DFT results

crystal, symmetry, system, method, result
BaGdCuSe₂S, "Cmcm, orthorhombic", Mössbauer signal from 155Gd nuclei, r²SCAN+rVV10, isomer shift δ at the Gd site referred to a source embedded in SmPd₃ 0.54 mm/s; signed quadrupole coupling constant (QCC) of Gd -1.61 mm/s; Vzz at the Gd nucleus -3.66 ×10²¹ V/m²; Gd quadrupolar asymmetry parameter ηQ 0.63
Li₃GdAs₂, "P3̄m1, trigonal", Mössbauer signal from 155Gd nuclei, r2SCAN meta-GGA, isomer shift δ at the Gd site referred to a source embedded in SmPd₃ 0.54 mm/s; signed quadrupole coupling constant (QCC) of Gd -0.89 mm/s; Vzz at the Gd nucleus -2.01 ×10²¹ V/m²; Gd quadrupolar asymmetry parameter ηQ 0.00
GdCrO₃, "Pnma, orthorhombic", Mössbauer signal from 155Gd nuclei, r2SCAN meta-GGA, isomer shift δ at the Gd site referred to a source embedded in SmPd₃ 0.55 mm/s; signed quadrupole coupling constant (QCC) of Gd -6.02 mm/s; Vzz at the Gd nucleus -13.7 ×10²¹ V/m²; Gd quadrupolar asymmetry parameter ηQ 0.01
hexagonal GdCl₃, -, Mössbauer signal from 155Gd nuclei, r2SCAN meta-GGA, isomer shift δ at the Gd site referred to a source embedded in SmPd₃ 0.64 mm/s; signed quadrupole coupling constant (QCC) of Gd -3.09 mm/s; Vzz at the Gd nucleus -7.02 ×10²¹ V/m²; Gd quadrupolar asymmetry parameter ηQ 0.00
GdPdZn, "P6̄2m, hexagonal", Mössbauer signal from 155Gd nuclei, r2SCAN meta-GGA, isomer shift δ at the Gd site referred to a source embedded in SmPd₃ 0.22 mm/s
Gd₂RuPt, "P4/mmm, tetragonal", Mössbauer signal from 155Gd nuclei, r2SCAN meta-GGA, isomer shift δ at the Gd site referred to a source embedded in SmPd₃ 0.09 mm/s; signed quadrupole coupling constant (QCC) of Gd 1.31 mm/s; Vzz at the Gd nucleus 2.99 ×10²¹ V/m²; Gd quadrupolar asymmetry parameter ηQ 0.00
Rb₃GdP₂S₈, "P2₁, monoclinic", Mössbauer signal from 155Gd nuclei, r²SCAN+rVV10, isomer shift δ at the Gd site referred to a source embedded in SmPd₃ 0.60 mm/s; signed quadrupole coupling constant (QCC) of Gd -4.41 mm/s; Vzz at the Gd nucleus -10.0 ×10²¹ V/m²; Gd quadrupolar asymmetry parameter ηQ 0.08
LiGdO₂, "Pnma, orthorhombic", Mössbauer signal from 155Gd nuclei, r2SCAN meta-GGA, isomer shift δ at the Gd site referred to a source embedded in SmPd₃ 0.47 mm/s; signed quadrupole coupling constant (QCC) of Gd 3.32 mm/s; Vzz at the Gd nucleus 7.54 ×10²¹ V/m²; Gd quadrupolar asymmetry parameter ηQ 0.70
GdBi₃O₄Br₄, "P4mm, tetragonal", Mössbauer signal from 155Gd nuclei, r²SCAN+rVV10, isomer shift δ at the Gd site referred to a source embedded in SmPd₃ 0.51 mm/s; signed quadrupole coupling constant (QCC) of Gd 6.16 mm/s; Vzz at the Gd nucleus 14.0 ×10²¹ V/m²; Gd quadrupolar asymmetry parameter ηQ 0.00
KGdBeSe3, Cmcm, 155Gd Mössbauer spectrum, r²SCAN+rVV10, isomer shift δ at the Gd site referred to a source embedded in SmPd₃ 0.50 mm/s; signed quadrupole coupling constant (QCC) of Gd 3.69 mm/s; Vzz at the Gd nucleus 8.39 ×10²¹ V/m²; Gd quadrupolar asymmetry parameter ηQ 0.27
GdMoB4, Pbam, 155Gd Mössbauer spectrum, r2SCAN meta-GGA, isomer shift δ at the Gd site referred to a source embedded in SmPd₃ 0.52 mm/s; signed quadrupole coupling constant (QCC) of Gd -3.39 mm/s; Vzz at the Gd nucleus -7.70 ×10²¹ V/m²; Gd quadrupolar asymmetry parameter ηQ 0.53
GdTc2P2, I4/mmm, 155Gd Mössbauer spectrum, r2SCAN meta-GGA, isomer shift δ at the Gd site referred to a source embedded in SmPd₃ 0.48 mm/s; signed quadrupole coupling constant (QCC) of Gd -7.24 mm/s; Vzz at the Gd nucleus -16.4 ×10²¹ V/m²; Gd quadrupolar asymmetry parameter ηQ 0.00